Crystal; Symmetry; Case; Theory; Remark; Result; experimental value
Ga3AlAs2Sb2; P3m1; Se substituting for Sb (site 2 of 2), 1 in 8; DFT (LDA); -; "unit cell dimension a 4.112 angstrom; lattice parameter c 13.55 angstrom; average distance from the dopant site to its 4 nearest neighbors 2.555 angstrom; relative change in volume per atom -0.791 %"; -
ScIn3N4; Pm-3m, no. 221; -; MS2; -; ΘD (elastic) 544.5 K; -
Zr3GeO8; P2/m, no. 10; -; WC; -; hole effective mass (harmonic mean over directions) 1.924 m0; -
MgZnSe2; -; (11-20) film, about 10 Å thick; DFT-PBE; -; electron affinity (EA) 3.60 eV; -
HfTe2; -; freestanding sheet; DFT (LDA); doubtful; WF 5.04 eV; -
TiSe; Pnma, no. 62; -; DFT-PBEsol; -; E_form -1.21 eV/atom; TiSe (phase not stated): formation enthalpy = -222 kJ/mol (298.15 K, provisional value, uncertainty 42 kJ/mol, phase homogeneity range uncertain, calorimetry)
Cu (110); Fm-3m, no. 225; d_slab = 8.8 Å; DFT-PBEsol; -; surface energy 1.89 J/m^2; Cu (Fm-3m): mean surface energy = 1.78 J/m²
Y4As2Se3; P-6m2, no. 187; -; DFT-PBEsol; -; calculated energy gap 0.00 eV; -